{"compound": "Al3N2As", "space_group": "Cm, #8", "method": "PBE", "crystal density [g cm⁻³]": 3.708, "average nearest-neighbor distance [angstrom]": 2.007, "mean interatomic distance between arsenic and its 4 nearest neighbouring atoms [angstrom]": 2.433}
{"compound": "Ta4NbMoC6 (tantalum niobium molybdenum carbide)", "space_group": "Cm, #8", "method": "r2SCAN", "crystal density [g cm⁻³]": 12.32, "average nearest-neighbor distance [angstrom]": 2.197, "lattice parameter along the a axis [angstrom]": 13.74, "b-axis lattice constant [angstrom]": 3.153, "cell length c [angstrom]": 6.295, "cell angle beta (conventional cell) [degrees]": 103.3}
{"compound": "CdTaVO6 (cadmium tantalum vanadium oxide)", "space_group": "Cm, #8", "method": "PBEsol", "crystal density [g cm⁻³]": 6.478, "average nearest-neighbor distance [angstrom]": 1.851, "lattice parameter along the a axis [angstrom]": 9.641, "b-axis lattice constant [angstrom]": 3.689, "cell length c [angstrom]": 6.993, "cell angle beta (conventional cell) [degrees]": 114.9}
{"compound": "YSc6AlN8 (yttrium scandium aluminum nitride)", "space_group": "Fm-3m, #225", "method": "PBE", "crystal density [g cm⁻³]": 4.471, "average nearest-neighbor distance [angstrom]": 2.225, "lattice parameter along the a axis [angstrom]": 9.043, "mean interatomic distance between aluminum and its 6 nearest neighbouring atoms [angstrom]": 2.167, "mean interatomic distance between yttrium and its 6 nearest neighbouring atoms [angstrom]": 2.355}
{"compound": "Fe3RuZn2Ge2 (iron ruthenium zinc germanide)", "space_group": "I4mm, #107", "method": "PBE", "crystal density [g cm⁻³]": 8.820, "average nearest-neighbor distance [angstrom]": 2.497, "lattice parameter along the a axis [angstrom]": 4.192, "cell length c [angstrom]": 11.67, "mean interatomic distance between ruthenium and its 14 nearest neighbouring atoms [angstrom]": 2.747, "mean interatomic distance between iron and its 14 nearest neighbouring atoms [angstrom]": 2.717}
{"compound": "Cs2AgInCl2F4", "space_group": "I4/mmm, #139", "method": "r2SCAN", "crystal density [g cm⁻³]": 4.586, "average nearest-neighbor distance [angstrom]": 2.451, "lattice parameter along the a axis [angstrom]": 6.788, "cell length c [angstrom]": 9.987, "mean interatomic distance between chlorine and its 2 nearest neighbouring atoms [angstrom]": 2.497, "mean interatomic distance between fluorine and its 2 nearest neighbouring atoms [angstrom]": 2.400}
{"compound": "CoNi3GeSi3", "space_group": "Imm2", "method": "PBEsol", "crystal density [g cm⁻³]": 7.024, "average nearest-neighbor distance [angstrom]": 2.334, "lattice parameter along the a axis [angstrom]": 6.201, "b-axis lattice constant [angstrom]": 6.319, "cell length c [angstrom]": 9.457, "mean interatomic distance between nickel and its 6 nearest neighbouring atoms [angstrom]": 2.372}
{"compound": "intermetallic Y2InCu", "space_group": "P4/mmm, #123", "method": "r2SCAN", "crystal density [g cm⁻³]": 6.129, "average nearest-neighbor distance [angstrom]": 3.153, "mean interatomic distance between copper and its 8 nearest neighbouring atoms [angstrom]": 3.153, "mean interatomic distance between indium and its 8 nearest neighbouring atoms [angstrom]": 3.153}